Computed values

Within DFT (LDA), Si2GeO6 (space group C2, No. 5) (remark: doubtful: it includes the strain energy of another functional's geometry) is found to have an alloy formation enthalpy from the P3221 parent compounds SiO2 and GeO2 of 10.74 meV/atom.